{"compound": "Si (elemental silicon)", "system": "substitutional In atom complexed with O at an interstitial site (In_Si–O_i), charge 0, spin 1/2, about Cs symmetry, nucleus: Si with 1 O at 1.64 Å and 3 Si at 2.33 to 2.35 Å, 3.18 Å from the atom with the most spin", "method": "HSE06", "remark": "the isotropic part lacks core polarization", "²⁹Si isotropic hyperfine coupling constant [MHz]": -14.7, "anisotropic HF interaction constant b for ²⁹Si (defined by A∥ = a + 2b) [MHz]": -1.81}
{"compound": "beta-trisilicon tetranitride", "space_group": "P63/m", "system": "Ta at an interstitial site (Ta_i), charge 0, spin 1/2, about S6 symmetry, nucleus: Si with 4 N at 1.73 to 1.74 Å, 5.76 Å from the atom with the most spin, mean of 6 alike", "method": "r2SCAN on HSE06 geometries", "remark": "the isotropic part lacks core polarization", "²⁹Si isotropic hyperfine coupling constant [MHz]": 0.61, "anisotropic HF interaction constant b for ²⁹Si (defined by A∥ = a + 2b) [MHz]": -0.09}
{"compound": "zinc blende carborundum", "system": "C interstitial (C_i), 3C polytype, charge 0, spin 1, about D2d symmetry, nucleus: Si with 4 C at 1.85 to 1.89 Å, 4.37 Å from the atom with the most spin, mean of 8 alike", "method": "HSE06", "remark": "the isotropic part lacks core polarization", "²⁹Si isotropic hyperfine coupling constant [MHz]": -7.48, "anisotropic HF interaction constant b for ²⁹Si (defined by A∥ = a + 2b) [MHz]": -0.75}
{"compound": "alpha-quartz silicon(IV) oxide", "space_group": "P3221", "system": "C dopant on an O site complexed with a C dopant on a Si site (C_O–C_Si), charge +1, spin 1/2, about C1 symmetry, nucleus: Si with 4 O at 1.59 to 1.70 Å, 4.01 Å from the atom with the most spin", "method": "HSE06", "remark": "the isotropic part lacks core polarization", "²⁹Si isotropic hyperfine coupling constant [MHz]": -5.25, "anisotropic HF interaction constant b for ²⁹Si (defined by A∥ = a + 2b) [MHz]": -0.81}